Simulation summary

r²SCAN gives the (110) surface of orthorhombic ZnSiN2 in Pna21 (ending in ZnN over Zn) a surface energy per unit area of 2.74 J/m².